{"compound": "CaAl3", "space_group": "Cmcm", "system": "no spin", "method": "DFT (r2SCAN)", "volumetric mass density [g/cm^3]": 2.28, "atomization energy per atom [eV atom⁻¹]": 3.46, "total density of states (TDOS) at EF [per eV per atom]": 0.325}